DFT results

With r²SCAN, we obtain for monoclinic VCoY₂N₄ (P2₁) a largest atomic moment of 0.73 μB and a magnetisation of 0.00 T.

With r²SCAN, we obtain for CdFeO3 (Pnma) (remark: the magnetic order is undecided) a largest atomic moment of 3.19 μB, a magnetisation of 0.00 T, a size of the spin polarisation at Fermi level of 0.00 % and a lead of parallel spins over the best other order of -1 meV per magnetic atom.